Simulation summary

| Compound | System | Theory | Result |
|---|---|---|---|
| Si(NH₂)₃-NHSi(OH)₃ (silicon nitride cluster model) + H2O at the first intermediate of H₃PO₄-assisted Si-N cleavage in aqueous solution | 3 further explicit waters, etchant at 1 mol/L, associative path; at this point: adduct | B3LYP-D4/C-PCM | silicon–nitrogen separation along the bond to the leaving group 1.734 angstrom; Si–O bond distance (new bond) 1.802 angstrom; bond angle between the newly attached and departing groups 89 deg |
| pristine TiN(100) | reaction CHO2* → CHO* + O* at a full inhibitor layer of HCOOH (bound by HCOOH → CHO2* + ½ H2; 5.6 per nm²), supercell area of 1.78 nm² | r2SCAN+rVV10 | dTS(C–O) of the bond cleaved in the reaction 1.94 angstrom; lower bound on ν_imag of the transition state 290 cm⁻¹ |